First-principles data

r2SCAN ΔSCF on r2SCAN+rVV10 geometries run on clean Ir(111), Cl atom (in Cl3Ti; bonded to Ti, and to Ir of the surface; one of 2 alike) of the adsorbed product of the step TiCl4 → TiCl3* + Cl*, coverage 0.98 per nm² (remark: its lab check passed, but had no case like this; the product may have lower forms) finished: Cl 2p3/2 core-level binding energy relative to EF (calibrated against one experimental peak) = 198.59 eV
PBEsol on r2SCAN geometries run on Ag (space group Fm-3m), Bi on Ag's site (remark: not checked against measurements) finished: Bi defect formation energy (reference: elemental bulk Bi) = 0.03 eV
PBEsol ΔSCF on r2SCAN+rVV10 geometries run on amorphous HfO2 with 6.7 OH per nm², O atom (in C7H12HfNO; bonded to H and Hf, and to Hf of the surface) of the adsorbed product of the step O-Hf(C5H5)(NMe2)2* + H2O → O-Hf(C5H5)(NMe2)(OH)* + HNMe2 (earlier: HfCp(NMe2)3 binds at O-H and loses NMe2 as HNMe2), coverage 0.84 per nm² (remark: not checked against measurements; one small patch, and a learned potential made the glass; the product may have lower forms) finished: O 1s core-level shift with respect to O bound to 2 H atoms in gaseous H₂O = -3.54 eV
r2SCAN+rVV10//rev-vdW-DF2 run on the reaction cyclo[C(CH3)(CHC(CH3)(O))OSi]* → SiC(CH3)(CHC(CH3)(O))(O)* on Rh(100) (remark: the same calculation in rev-vdW-DF2 missed its lab check; further bonds break past the saddle) finished: barrier height from the adsorbed reactant to the transition state = 2.23 eV